compound  system  functional  remark  result
amorphous SiO2 surface with an OH density of 4.1 nm⁻²  reaction O-[C3H9Si]* + Ta(NMe2)5 → O-Ta(NMe2)4* + [C3H9Si]NMe2 (Ta(NMe2)5 = pentakis(dimethylamido)tantalum) at a full inhibitor layer of (dimethylamino)trimethylsilane (bound by SiMe3(NMe2) + H* → SiC3H9* + C2H7N; 2.8 per nm²), less one molecule per cell,, 1.45 nm² cell  r2SCAN+rVV10  one patch of a glass that a learned potential made; the slab has a lower form  reacting Si-N distance at the transition state 1.89 Å; reacting Ta-O distance at the transition state 3.21 Å; reacting Si-O distance at the transition state 2.24 Å; reacting Ta-N distance at the transition state 2.38 Å
bare TiN(100)  reaction [C6H6N]* + SiH2I2 → I* + [C6H6N]SiH2I* at a full inhibitor layer of aniline (bound by aniline → C6H6N* + ½ H2; 4.5 per nm²), less one molecule per cell,, 1.78 nm² cell  r2SCAN+rVV10  -  reacting Si-N distance at the transition state 2.53 Å; reacting I-Ti distance at the transition state 3.03 Å; reacting Si-I distance at the transition state 2.53 Å
amorphous HfO2 with 6.7 OH per nm²  reaction O-[C3H7Cl2Si]* + HfCp(NMe2)3 → O-Hf(C5H5)(NMe2)2* + [C3H7Cl2Si]NMe2* (HfCp(NMe2)3 = (cyclopentadienyl)tris(dimethylamido)hafnium) at a full inhibitor layer of trichloro(propyl)silane (bound by Si(nPr)Cl3 + H* → SiC3H7Cl2* + HCl; 2.5 per nm²), less one molecule per cell,, 1.19 nm² cell  r2SCAN+rVV10  one patch of a glass that a learned potential made  reacting Si-N distance at the transition state 1.83 Å; reacting Hf-O distance at the transition state 2.19 Å; reacting Si-O distance at the transition state 2.46 Å; reacting Hf-N distance at the transition state 2.51 Å
amorphous Al2O3 surface with an OH density of 7.2 nm⁻²  reaction O-[C3H9Si]* + Mo(NtBu)2(NMe2)2 → O-Mo(NtBu)2(NMe2)* + [C3H9Si]NMe2 (Mo(NtBu)2(NMe2)2 = bis(tert-butylimido)bis(dimethylamido)molybdenum) at a full inhibitor layer of (dimethylamino)trimethylsilane (bound by SiMe3(NMe2) + H* → SiC3H9* + C2H7N; 2.7 per nm²), less one molecule per cell,, 1.11 nm² cell  r2SCAN+rVV10  one patch of a glass that a learned potential made; the slab has a lower form  reacting Si-N distance at the transition state 1.89 Å; reacting Mo-O distance at the transition state 2.12 Å; reacting Si-O distance at the transition state 2.24 Å; reacting Mo-N distance at the transition state 2.22 Å